Calculated properties

According to ωB97M-V//ωB97X-D3(BJ), gaseous TeCl(OtBu) (name: (tert-butoxo)chlorotellurium) has a tellurium 5p content of the orbital containing the added electron in the relaxed negative ion of 84 %, a chlorine 3p content of the orbital containing the added electron in the relaxed negative ion of 9 % and a √⟨r²⟩ of the excess-electron orbital at the anion's equilibrium structure of 1.8 Å.